- Ge2STe (Cm): DFT (PBE) lattice constant b 4.034 Å, lattice constant c 6.893 Å, density 5.103 g/cm³, mean distance to the nearest neighbour 2.598 Å, β of the conventional cell 108.6 °, shortest distance from Ge to its first shell of neighbours 2.493 Å